HfB2 in P6/mmm, interstitial N diffusion, in the fastest direction, within the (001) plane, under 1 bar of N2, as if the solution stayed dilute and no compound formed by RPBE + harmonic transition-state theory on rescaled r²SCAN geometries and vibrations (remark: not checked against measurements; a lower path may have been missed) → common logarithm of the permeability coefficient in atoms per metre per second at 100 °C -52.0, common logarithm of the permeability coefficient in atoms per metre per second at 400 °C -21.0, common logarithm of the permeability coefficient in atoms per metre per second at 800 °C -6.6